With DFT-r2SCAN, we obtain for tetragonal SrPbTi2O6 (P4/mmm, #123) ((001) biaxial strain, ε = +1.5%) (remark: doubtful: the result may have an error that comes from the set-up or the analysis) a mean electron effective mass of 0.69 m_e.
With DFT (LDA), we obtain for AuCu5Cl6 (P3m1) a volume of 19 Å³/atom.
With TPSS, we obtain for orthorhombic ZrNb5N6 (Cmmm, #65) (P = 6 GPa) a density of states within about 0.4 eV of the Fermi level of 0.431 states/eV per atom.
Calculations on orthorhombic ZrTi2N3 (Immm, #71) with DFT-PBEsol yield a density of states within about 0.2 eV of the Fermi level of 0.400 states/eV per atom.
With DFT (LDA), we obtain for orthorhombic ZrTiN2Cl2 (Pmm2, #25) (remark: doubtful) a hole mass (harmonic mean over directions) of 0.424 m_e.
Calculations on orthorhombic Pb4Sn2Ta2O13 (Imm2, #44) with DFT-HSE06 yield a calculated smallest direct gap of 3.000 eV.
With PET-OMat-S (machine-learned potential), we obtain for La2RuCuSb4 (P-4m2) an elastic constant C44 of 13.80 GPa.
With DFT-PBEsol, we obtain for Fe3Co2Mn (P-3m1) (+2% biaxial strain in the (10-10) plane) a volume of 11 Å³/atom.